First-principles data

compound; system; method; shortest Cu-Ir distance from the solute [angstrom]; Bader charge on the Cu solute atom [e]; V_Voronoi of the Cu solute [Å3]
Cu-doped Ir Σ5 (310)[001] symmetric tilt grain boundary (fcc); most favorable segregation site, 1 solute per 0.94 nm²; r2SCAN; 2.74; 0.40; 16.8